reaction Ru(cymene)(chd)* → Ru(cymene)* + chd* on Ru(10-15), chd: 1,3-cyclohexadiene, cymene: p-cymene / rev-vdW-DF2 / Ru-C bond length in the transition state (breaking bond): 3.18 angstrom / magnitude of the imaginary frequency at the transition state in the rigid-slab approximation: 114 cm-1 / net Bader charge of the adsorbate at the transition state: -0.58 e / zero-point energy contribution to the forward activation barrier: 0.01 eV